Simulation summary

| Formula | Space group | Functional | Remark | ΔH_mix relative to Ce₂RuFeSi₂ (P4̄m2) and Ce₂IrFeSi₂ (P4̄m2) [meV/atom] |
|---|---|---|---|---|
| Ce₄IrRuFe₂Si₄ | I4̄2m, no. 121 | r²SCAN | doubtful: it includes the strain energy of another functional's geometry | 2.041 |